Calculated properties

When Ag in an interstitial position (Ag$_{\mathrm{i}}$) in cubic perovskite SrTiO$_3$ is calculated with r²SCAN with HSE06 band edges (remark: a lower state may be missing; such peaks were too low in GaN), the emission peak energy for radiative hole capture in charge state +1 is 0.84 eV.

When lanthanum- and scandium-doped Pca2_1 ZrO$_2$ with the two dopants on 6.25% and 6.25% of the cation sites respectively and 3.12% of the O sites vacant for charge compensation (zero stress, single Zr$_{28}$La$_2$Sc$_2$O$_{62}$ SQS, single domain, axis 1 ∥ long axis, axis 3 ∥ P (fluorite reference)) is calculated with r2SCAN (remark: not checked against measurements; a more distorted form of the stress-free polar phase is lower), the elastic stiffness coefficient c11 (Voigt notation) is 315 GPa, the elastic stiffness coefficient c22 (Voigt notation) is 346 GPa, the elastic stiffness coefficient c33 (Voigt notation) is 357 GPa, the elastic stiffness coefficient c23 (Voigt notation) is 122 GPa, the elastic stiffness coefficient c13 (Voigt notation) is 104 GPa and the elastic stiffness coefficient c12 (Voigt notation) is 126 GPa.

When Ca on Ga's site next to Cd on Ga's site in wurtzite GaN (space group P63mc) (charge -1, spin 1/2, about Cs symmetry) is calculated with r²SCAN on HSE06 geometries, the sum of Ca atomic spin populations is 0.03 electrons, the sum of Cd atomic spin populations is 0.02 electrons, the sum of Ga atomic spin populations is -0.02 electrons and the sum of N atomic spin populations is 0.96 electrons.

When an ordered monolayer of the thiol C2H6S (R-SH → RS* + ½ H2, R = ethyl) on bare NiAl(110) surface is calculated with rev-vdW-DF2 (remark: not checked against measurements; a small difference, which magnifies errors), the energy change per molecule added on taking the packing density from 3.46 to 4.33 per nm² (negative if energy is released) is -1.1 eV.

We ran HSE06 ΔSCF on r²SCAN+rVV10 geometries on a surface Zr atom (bonded to 6 O, and to S of the adsorbate; 1.3 Å below the adsorbate-free surface's top heavy atom) beside reacted MeSH (split into CH3S (on Zr) and H (on O)) on bare ($\bar{1}$11) surface of monoclinic ZrO$_2$ (coverage = 0.75/nm2) (remark: its lab check passed, but had no case like this; its calibration, in a metal, may not carry over; other products may be lower; less sure for a transition metal in a compound) and found that its Zr 3d5/2 BE (vs. E$_{vac}$ of the adsorbate-free surface, one-point calibration to experiment) is 186.56 eV.

When cyclo[CCCH2CH2CHCHCH2CH2] adsorbed on Ir(100) is calculated with RPBE//rev-vdW-DF2 (remark: the same calculation in rev-vdW-DF2 missed its lab check), the ΔE$_f$ [CH$_4$(g)/H$_2$(g) reference] is 8.77 eV.

We ran harmonic transition-state theory on optB88-vdW//rev-vdW-DF2 on the CCHCHCHO + O → CCHCHCO + OH reaction with all species adsorbed on Pt(111) (remark: the same calculation in rev-vdW-DF2 missed its lab check on barriers) and found that its log10(k$_f$/s⁻¹) at 200 °C, per site at unit coverages is 1.9, its log10(k$_f$/s⁻¹) at 300 °C, per site at unit coverages is 3.8, its log10(k$_f$/s⁻¹) at 400 °C, per site at unit coverages is 5.2 and its log10(k$_{rev}$/s⁻¹) at 300 °C, per site at unit coverages is -1.8.

When a Si vacancy near the interface of SiO2 on 4H-SiC(1-100) (2.1 Å into the 4H-SiC from interface 2, at a site bonded to 4 C) is calculated with HSE06 (remark: one site in one model; the defect moves or rebonds away from this site; this method missed its lab check), the isotropic C$\bar{1}$3 hyperfine coupling of the atom with the largest spin density, charge state +1 is 98.6 MHz.

When an N atom (in H3N2; bonded to H and N, and to Ga of the surface) of the adsorbed product of the step N2H4 → NHNH2* + H* (N2H4 dissociates at a bond to H) on bare GaAs(110) surface (coverage = 0.74/nm2) is calculated with r²SCAN ΔSCF on r²SCAN+rVV10 geometries (remark: not checked against measurements; the product may have lower forms), the chemical shift ΔE$_b$ of the nitrogen 1s binding energy relative to nitrogen bonded to 2 hydrogen atoms and to nitrogen in N$_2$H$_4$ vapour is -2.67 eV, the ΔBE_initial-state(N 1s) vs. N bonded to 2 H and N in N$_2$H$_4$(g) is 0.62 eV and the final-state contribution to the N 1s core-level shift relative to N bonded to 2 H and N in gas-phase N$_2$H$_4$ is -3.29 eV.

When the band of the antisymmetric C-H stretch of CH3 bonded to C (one mode per cell) at the reacting site before the step Et* + H* → C2H6 (earlier: C2H6 dissociates at a bond to H) on clean Mo(110) (A$_{cell}$ = 1.1 nm²) is calculated with rev-vdW-DF2 (remark: such values missed their lab check in r2SCAN+rVV10), the harmonic normal-mode frequency is 3030 cm-1.

When the reaction O-SiH2I* + OH → O-SiHI* + H2O (hydrogen abstraction by a radical; following O-H* + SiH2I2 → O-SiH2I* + HI; the grafted Si is bonded to one O of the surface) on low-cristobalite SiO$_2$(101) carrying 4.9 single (Q³) SiOH groups per 100 Å² (lateral cell size 1.63 nm²) is calculated with r²SCAN+rVV10 (remark: no other adsorption site was searched), the ZPE correction to the pre-reaction adsorption energy is 0.07 eV.

When a Ga atom (bonded to 4 O; 2.89 Å from the defect) at an O vacancy with one H 2.3 Å away (charge -1; as H on metal; the missing O was bonded to 2 In and 1 Ga; the metals nearest to the vacant site are Ga at 1.4 Å, In at 1.8 Å, In at 2.2 Å, Ga at 3.3 Å and Zn at 3.5 Å) in amorphous InGaZnO4 (cooled at 3 K/ps) is calculated with r2SCAN (remark: not checked against measurements; a learned potential made the glass; metals trap two of the electrons, and in HSE06 such forms are almost never as stable as charge +1; without the cell's charged background, about 0.2 eV higher per unit of positive charge; with the core hole its sign may differ), the initial-state ΔBE(Ga 1s) vs. the Ga mean in the defect-free film is 0.18 eV and the initial-state Ga 1s core-level binding energy shift relative to the same atom in the defect-free structure is 0.03 eV.

We ran r²SCAN + harmonic transition-state theory on interstitial P (P$_{\mathrm{i}}$) diffusion in Ni$_2$Al$_3$ (space group #164) (kick-out configuration with P in place of Al at the energy minimum, transport in the fastest direction, lying within the (001) plane) (remark: not checked against measurements; one saddle of the network is mostly a move of host atoms, with an assumed prefactor; most of the impurity would be trapped at vacancies, so a measured diffusivity would be lower) and found that its log10 of the diffusion coefficient in m²/s at 100 °C is -19.6, its log10 of the diffusion coefficient in m²/s at 400 °C is -13.7, its log10 of the diffusion coefficient in m²/s at 800 °C is -11.1, its diffusion activation energy Q (from the slope of the Arrhenius plot at 400 °C) is 0.96 eV and its common logarithm of the diffusion frequency factor D₀ in m²/s at 400 °C is -6.5.

When INT1 on the aqueous pathway for F⁻ scission of the Si–Si bond of the silicon model cluster Si(OH)$_3$–SiF$_3$ (3 further explicit waters, etchant at 1 mol/L, associative path; at this point: adduct) is calculated with ωB97M-V/SMD//B3LYP-D4, the Si–Si(leaving group) Wiberg bond index is 0.71, the IAO partial charge of the central Si is 1.61 e, the leaving Si atom charge (IAO) is 1.45 e and the Si–F Wiberg index for the newly created bond is 0.49.

We ran r²SCAN+rVV10 on the band of the rock of CH3 bonded to Si (the highest in wavenumber of 3 such; 3 modes per cell) at the reacting site after the step O-H* + SiMe3(NMe2) → O-SiMe3* + HNMe2 on O-terminated TiN(111) (a full O layer at the next N sites) with H on 1/3 of the O atoms (A$_{cell}$ = 0.9 nm²) (remark: such values missed their lab check in r2SCAN+rVV10; an idealized termination; the product may have lower forms) and found that its intensity-weighted average harmonic wavenumber is 868 cm-1 and its harmonic freq. (deuterated, H → D) is 695 cm-1.

We ran HSE06 on r²SCAN geometries on an O atom (bonded to 4 Zn; 3.23 Å from the defect) at interstitial H (charge +1; as a hydroxyl; nearest metals Zn at 2.4 Å, Zn at 2.4 Å, Zn at 2.5 Å, Zn at 2.5 Å and In at 3.0 Å) in indium zinc oxide (amorphous, 1 In per 3 Zn) (remark: such values missed their lab check; a learned potential made the glass; includes a lasting rearrangement of the glass) and found that its electric quadrupole coupling constant C_Q of the O-17 nucleus is -1.34 MHz.